At the PBE level, pyrite IrS2 shows a mean density of states in a window of roughly ±0.4 eV centred on E_F of 0.662 states/eV per atom.

At the PBE level, Y2CrMnO6 (space group P-6m2) (+1.2% biaxial strain in the (10-10) plane) shows a volume per atom of 12.8 Å³ per atom.

At the PBEsol level, intermetallic Ta2MoCd (space group Fm-3m) shows a lowest q = 0 optical phonon frequency ν_opt (minus sign if imaginary) of 115.4 1/cm.

According to PBE, vanadium niobium oxide (VNbO4) (space group P2_1/c) (no spin) has a mean density of states in a window of roughly ±0.4 eV centred on E_F of 0.753 states/eV per atom and a relative energy vs. FM start of 363.9 meV per V atom.